Simulation summary

[r²SCAN] InMoSbO6 (P42nm): formation energy per atom = -1.79 eV per atom
[r²SCAN] BaCaHfSnO₆ (F4̄3m): formation energy per atom = -2.99 eV per atom
[r²SCAN+rVV10] Na2CuMgBr5 (Cmc21): formation energy per atom = -1.41 eV per atom
[r²SCAN+U] V₄O₇F₅ (P1): formation energy per atom = -2.54 eV per atom